amorphous Fe81B13.5Si3.5C2 | DFT (r2SCAN) (remark: a learned potential made the glass) | ρ 7.26 g cm⁻³